First-principles data

[r²SCAN+rVV10] non-crystalline SnO₂, one N2 molecule, at one cell's bottleneck, in a ring of 5 Sn and 5 O atoms, centred 1.64 Å from the nearest atom of the undisturbed glass, closest contact N to O 2.26 Å (remark: a learned potential made the glass; bonds of the glass change; for the intact gas, which may also react with the glass): length of the hop over the barrier = 5.4 Å, largest net move of an atom of the glass in the hop over the barrier = 1.4 Å, barrier of that single hop from its shallower side (at coarser settings) = 0.63 eV, barrier of that single hop from its deeper side (at coarser settings) = 3.04 eV
[r²SCAN+rVV10] amorphous Si₄₄O₆₆ (SiOₓ, x = 1.5), one He atom, at one cell's bottleneck, in a ring of 8 Si and 7 O atoms, centred 1.93 Å from the nearest atom of the undisturbed glass, closest contact He to O 2.25 Å (remark: the glass is a bond-switching model): length of the hop over the barrier = 3.1 Å, largest net move of an atom of the glass in the hop over the barrier = 0.2 Å, barrier of that single hop from its shallower side (at coarser settings) = 0.33 eV, barrier of that single hop from its deeper side (at coarser settings) = 0.34 eV
[r²SCAN+rVV10] silicon-rich a-SiN:H ([H] = 13 at.%, cell composition Si₅₂N₅₆H₁₆), one Ar atom, at one cell's bottleneck, in a ring of 6 Si and 4 N atoms, centred 1.83 Å from the nearest atom of the undisturbed glass, closest contact Ar to N 2.42 Å (remark: the glass is a bond-switching model): length of the hop over the barrier = 5.7 Å, largest net move of an atom of the glass in the hop over the barrier = 1.4 Å, barrier of that single hop from its shallower side (at coarser settings) = 1.99 eV, barrier of that single hop from its deeper side (at coarser settings) = 2.66 eV
[r²SCAN+rVV10] non-crystalline TiSi₂O₆, one Ar atom, at one cell's bottleneck, in a ring of 2 Ti, 4 Si and 6 O atoms, centred 1.86 Å from the nearest atom of the undisturbed glass, closest contact Ar to O 2.66 Å (remark: a learned potential made the glass): length of the hop over the barrier = 6.5 Å, largest net move of an atom of the glass in the hop over the barrier = 0.5 Å, barrier of that single hop from its shallower side (at coarser settings) = 0.72 eV, barrier of that single hop from its deeper side (at coarser settings) = 1.57 eV
[r²SCAN+rVV10] non-crystalline HfAl₂O₅, one Ne atom, at one cell's bottleneck, in a ring of 4 Al, 1 Hf and 5 O atoms, centred 1.87 Å from the nearest atom of the undisturbed glass, closest contact Ne to O 2.19 Å (remark: a learned potential made the glass; the top is approximate, as no saddle converged): length of the hop over the barrier = 3.8 Å, largest net move of an atom of the glass in the hop over the barrier = 0.5 Å, barrier of that single hop from its shallower side (at coarser settings) = 0.38 eV, barrier of that single hop from its deeper side (at coarser settings) = 0.84 eV
[r²SCAN+rVV10] amorphous Ta2O5, one triplet O2 molecule, at one cell's bottleneck, in a ring of 6 Ta and 6 O atoms, centred 1.72 Å from the nearest atom of the undisturbed glass, closest contact O to O 2.51 Å (remark: a learned potential made the glass; the search can miss sites where the gas takes an electron or reacts): length of the hop over the barrier = 1.6 Å, largest net move of an atom of the glass in the hop over the barrier = 0.3 Å, barrier of that single hop from its shallower side (at coarser settings) = 0.01 eV, barrier of that single hop from its deeper side (at coarser settings) = 0.38 eV